DFT results

According to HSE06@PBE, a slab model of the (11-20) surface of potassium bismuth disulfide (about 10 Å thick, with rubidium in place of the outermost potassium) has an ionization potential of 4.6 eV.